{"compound": "CsH (cesium hydride)", "space_group": "P6_3/mmc, no. 194", "system": "neutral vacant hydrogen site, 36-atom host supercell, Cs-rich regime", "method": "PBEsol+D3(BJ)", "defect formation enthalpy ΔHf [eV]": 0.40}
{"compound": "SrSnS2", "space_group": "P21/m", "system": "(100) surface, 12.6 Å film", "method": "DFT-PBEsol", "calculated Eg^dir [eV]": 1.102}
{"compound": "La1 Sn1", "space_group": "P2_1/m, no. 11", "method": "DFT-HSE06", "atomic volume [A^3/atom]": 31.9}
{"compound": "Hf1 Mg1 Zn2", "space_group": "Fm-3m, no. 225", "system": "cadmium at the magnesium position, on 1 of 8 sublattice sites", "method": "DFT (LDA)", "electronic density of states near the Fermi level (within about 0.4 eV) [states/eV per atom]": 0.343}
{"compound": "Ag1 Au3 Pd4 V4", "space_group": "C2, no. 5", "method": "DFT-PBEsol", "remark": "doubtful", "magnetic moment per atom [μB per atom]": 0.01}
{"compound": "Al1 Ga2 Li3 O6", "space_group": "C2/m, no. 12", "system": "neutral vacant lithium site (site 2 of 2), 36-atom cell, μi = μi(pure element)", "method": "DFT-r2SCAN", "defect formation enthalpy ΔHf [eV]": 5.37}
{"compound": "Cu4 S1 Te5 Zr2", "space_group": "Cm, no. 8", "method": "DFT-r2SCAN", "atomic volume [A^3/atom]": 24.5}
{"compound": "Co6Ni3Cu", "space_group": "Amm2", "method": "DFT-HSE06", "electronic density of states near the Fermi level (within about 0.2 eV) [states/eV per atom]": 0.229, "spin polarization ratio near the Fermi energy [%]": -7.74, "maximum spin magnetic moment on a single atom [μ_B]": 2.157}
{"compound": "VRuIrGa", "space_group": "F-43m", "method": "vdW-DF-cx", "magnetic moment per atom [μB per atom]": 0.24}
{"compound": "Ba1 P1 Ru1 Zn1", "space_group": "P4/nmm, no. 129", "system": "(100) face, 7.9 Å thick", "method": "r2SCAN+SOC", "electron work function [eV]": 2.78}
{"compound": "Ge1 Si13", "space_group": "R3m, no. 160", "method": "DFT-r2SCAN", "E_form [eV per atom]": 0.01}
{"compound": "Hf2 N2 O1", "space_group": "C2/m, no. 12", "system": "(100) face, 4.4 Å thick", "method": "DFT-r2SCAN", "IP [eV]": 5.02}
{"compound": "N2 Sc3 Sn2 Zr1", "space_group": "P3m1, no. 156", "system": "neutral vacant nitrogen site (next to 3 Sc and 3 Zr), supercell of 32 atoms", "method": "DFT-HSE06", "electronic density of states near the Fermi level (within about 0.4 eV) [states/eV per atom]": 0.345}
{"compound": "NbRu2Cu", "space_group": "P4/mmm", "method": "DFT-HSE06", "electronic density of states near the Fermi level (within about 0.4 eV) [states/eV per atom]": 0.624}
{"compound": "Al1 Ca1 Pt1", "space_group": "Pnma, no. 62", "system": "(100) face, 7.1 Å thick", "method": "r2SCAN+D3(BJ)-ATM+SOC", "remark": "doubtful: it includes the strain energy of another functional's geometry", "surface energy per unit area [J/m²]": 1.48}
{"compound": "Ca6Ag5PdAl9", "space_group": "P1", "system": "far pair", "method": "SCAN+rVV10", "electronic density of states near the Fermi level (within about 0.4 eV) [states/eV per atom]": 0.433}
{"compound": "F4 Mg1 Mn1", "space_group": "P2_1/c, no. 14", "system": "bromine at the fluorine position (next to 1 Mg and 2 Mn), on 1 of 24 sublattice sites", "method": "DFT (LDA)", "total spin moment per cell [μ_B]": 0.000, "maximum spin magnetic moment on a single atom [μ_B]": 4.860}
{"compound": "WCoPt2", "space_group": "I4/mmm", "system": "(100) surface, 5.7 Å film", "method": "DFT-PBEsol", "remark": "doubtful", "electronic density of states near the Fermi level (within about 0.2 eV) [states/eV per atom]": 1.305, "spin polarization ratio near the Fermi energy [%]": -32.83}
{"compound": "AuAgSn2", "space_group": "P21/m", "method": "DFT-PBEsol", "electronic density of states near the Fermi level (within about 0.2 eV) [states/eV per atom]": 0.409}
{"compound": "Cl2 Cs1 Cu2 I1", "space_group": "P2_1/m, no. 11", "method": "DFT-PBEsol", "E_form [eV per atom]": -0.96}
{"compound": "C1 Sb2 Ta2", "space_group": "R-3m, no. 166", "system": "sheet, thickness of 3 layers", "method": "HISS", "calculated band-gap energy [eV]": 0.00}
{"compound": "Ag1 Ca2 In1", "space_group": "Fm-3m, no. 225", "system": "(110) face, 5.3 Å thick", "method": "DFT-PBEsol", "remark": "doubtful", "electronic density of states near the Fermi level (within about 0.2 eV) [states/eV per atom]": 0.581}
{"compound": "RuCrP2", "space_group": "Pmc21", "system": "(010) surface, 12.2 Å film", "method": "DFT-PBEsol", "electron work function [eV]": 4.28}
{"compound": "In3GaAlSb5", "space_group": "Imm2", "system": "(100) surface, 9.0 Å film", "method": "DFT (LDA)", "IP [eV]": 4.67}
{"compound": "As3 S1 Sc8 Te4", "space_group": "R-3m, no. 166", "system": "neutral vacant arsenic site, 32-atom cell, μi = μi(pure element)", "method": "optB88-vdW", "remark": "doubtful: it includes the strain energy of another functional's geometry", "defect formation enthalpy ΔHf [eV]": 4.07}
{"compound": "Hf1 Nb1 Ni1 Si2", "space_group": "C2/m, no. 12", "system": "neutral vacant hafnium site, 30-atom cell, μi = μi(pure element)", "method": "OFR2", "remark": "doubtful: it includes the strain energy of another functional's geometry", "defect formation enthalpy ΔHf [eV]": 3.47}
{"compound": "Cu5 Ni1", "space_group": "C2/m, no. 12", "system": "(100) face, 11.3 Å thick", "method": "MEAM (force field)", "surface energy per unit area [J/m²]": 1.44}
{"compound": "TiAl3-type Pd3In", "space_group": "I4/mmm", "system": "Mg substituting for In, 1 in 8", "method": "DFT-PBEsol", "electronic density of states near the Fermi level (within about 0.4 eV) [states/eV per atom]": 0.624}
{"compound": "In2Ga3Al2N7", "space_group": "Cm", "system": "neutral N vacancy (next to 2 Al, 1 Ga and 1 In), 42-atom cell, from the pure elements", "method": "optB86b-vdW", "remark": "doubtful: it includes the strain energy of another functional's geometry", "defect formation enthalpy ΔHf [eV]": 4.03}
{"compound": "cadmium silicon phosphide chalcopyrite", "system": "bismuth at the cadmium position, on 1 of 10 sublattice sites", "method": "r2SCAN+rVV10", "substitution energy [eV]": 2.49}
{"compound": "MgGa", "space_group": "Cmcm", "system": "(100) surface, 9.8 Å film", "method": "DFT-r2SCAN", "electron work function [eV]": 3.96}
{"compound": "SrS3 (strontium trisulfide)", "space_group": "Aea2, no. 41", "system": "(100) face, 16.9 Å thick", "method": "DFT-PBEsol", "IP [eV]": 4.40}